SiH3 adsorbed on Co/Si-terminated CoSi(100) precovered with 12.8 Si per nm², 1.17 nm² cell | rev-vdW-DF2 (remark: this method missed its lab check on clean surfaces) | reaction energy of formation from gaseous SiH4 and gaseous H2 -0.51 eV | adsorption energy relative to that on the clean surface (positive = destabilized) 0.70 eV
atomic H adsorbed on Ru(0001) precovered with 7.9 Cl per nm², 1.02 nm² cell | optB88-vdW//rev-vdW-DF2 (remark: the same calculation in rev-vdW-DF2 missed its lab check on clean surfaces) | E_form (ref. H2(g)) 0.00 eV | adsorption energy relative to that on the clean surface (positive = destabilized) 0.56 eV
interstitial hydrogen near the interface between amorphous SiO2 and the underlying amorphous InGaZnO4, 0.6 Å into the amorphous InGaZnO4 from interface 2, bonded to 1 O at charge +1, bonded to 1 O at charge -1, Fermi level at the VBM of amorphous InGaZnO4, against H2 molecules | HISS (remark: one site in one model; probably a metastable form; not checked against measurements) | E^f (q = 0) 2.41 eV
Si(CH3)2(N(C(CH3)(NCH3))(CH3))–Cu(111) adsorption system | r2SCAN+rVV10//rev-vdW-DF2 (remark: the same calculation in rev-vdW-DF2 missed its lab check) | energy of formation from CH4(g), NH3(g), SiH4(g) and H2(g) 3.64 eV
chlorine interstitial (Cl_i) in a-In-Ga-Zn-O with In:Ga:Zn = 5:1:6, at a site where it rests at charge -1 as a chloride ion, with Cl bonded to Zn at 2.32 Å, Zn at 2.38 Å, In at 2.97 Å, Fermi level at the conduction band minimum, against ½Cl2 | r2SCAN meta-GGA (remark: a learned potential made the glass; not checked against measurements; one site in one model) | defect formation energy E^f[X^q] for q = -1 -0.80 eV
water interstitial (H2O or 2 OH) in amorphous In-Ga-Zn oxide of atomic ratio In:Ga:Zn = 1:3:2, at a site beside a void where it rests at charge 0 as two hydroxyls, with O bonded to Ga at 1.86 Å, Zn at 1.94 Å, and O bonded to Ga at 1.87 Å, Fermi level at the conduction band minimum, against water vapour | r2SCAN meta-GGA (remark: a learned potential made the glass; not checked against measurements, and a related check on crystals missed; without dispersion; one site in one model) | defect formation energy E^f[X^q] for q = 0 -1.32 eV
adsorbed CH species on the N-terminated (10-11) facet of ε-phase TaN | r2SCAN+rVV10//rev-vdW-DF2 (remark: the same calculation in rev-vdW-DF2 missed its lab check) | reaction energy of formation from gaseous CH4 and gaseous H2 0.22 eV
an interstitial O2 molecule in amorphous In-Ga-Zn oxide (In:Ga:Zn = 1:1:2), mean over sites beside voids, Fermi level at the conduction band minimum, against O2 gas | HSE06 (relaxed in HSE06) (remark: a learned potential made the glass; not checked against measurements, and a related check on crystals missed; without dispersion) | defect formation energy E^f[X^q] for q = 0 0.97 eV | defect formation energy E^f[X^q] for q = -1 0.36 eV | defect formation energy E^f[X^q] for q = -2 -0.20 eV